Computed values

PbF2, thin film exposing the (001) face, ca. 8 Å thick, outermost lead exchanged for strontium by PBEsol => EA 1.82 eV
trigonal MgSiN2 (P3m1) by PBE => volume per atom 11.1 Å³/atom
V2AlC MAX phase (P63/mmc), Zn substituting for Al, 1 in 8 by PBE => DOS within ~0.4 eV of EF 0.580 states/eV per atom
monoclinic Pt3PdGeSi3 (Pm), (100) biaxial strain ε∥ = +1.5%, ordered-cell indexing by PBEsol => DOS within ~0.4 eV of EF 0.274 states/eV per atom
CoPd, (11-20) film, about 8 Å thick, with Pt for the outermost Pd by PBE => calculated bandgap energy 0.00 eV
tetragonal AgTe2Se (I4/mmm) by r2SCAN => formation energy per atom -0.01 eV atom⁻¹
trigonal In2NP(11-20) slab (P3m1), 5.8 Å thin film by PW91 => VBM depth below vacuum 5.15 eV
orthorhombic tridymite (SiO2) (C2221), (110) surface, 8.8 Å film by PBEsol (remark: doubtful: it includes the strain energy of another functional's geometry) => surface energy 1.56 J m⁻² [measured: SiO2 (amorphous): mean surface energy = 0.259 J/m² (296 K, surface enthalpy, dried precipitated silica gel, heat of solution calorimetry)]
monoclinic Ga8Se7S (Cm), two-dimensional crystal, 2 layers thick by HSE06@PBE (remark: doubtful) => VBM depth below vacuum 5.84 eV
monoclinic HfTaSe4 (P2/m) by LDA => bulk modulus B 50 GPa
monoclinic Sn2GeSe6 (C2/m), two-dimensional crystal, 1-layer by PBE+D3 => VBM depth below vacuum 5.83 eV
Cs2SnF6 (P-3m1), (11-20) surface, 12.6 Å film by PBEsol => mean nearest-neighbour distance 2.199 Å, film thickness (nucleus to nucleus) 11.94 Å, minimum distance between any two atoms 1.947 Å